DFT results

Sb4 Sc3 Sr3 (C2/m, No. 12) | r2SCAN | E_f: -1.08 eV/atom
Al1 Fe8 Hf2 Ta1 (P-4m2, No. 115), (211) face | r2SCAN | surface energy γ: 2.56 J/m^2
BiOF (P4/nmm) | a learned potential, at 300 K with vibrations, on a structure that the potential relaxed and DFT didn't | volume at room temperature from a machine-learned potential including vibrational effects: 15.22 Å³/atom
As5 Cu1 Sn3 (P21/m, No. 11) | r²SCAN+rVV10 | calculated density: 5.46 g cm⁻³ | energy above the convex hull of competing phases: 51 meV/atom | atomization energy per atom: 3.35 eV/atom | density of states at the Fermi level: 0.10 per eV per atom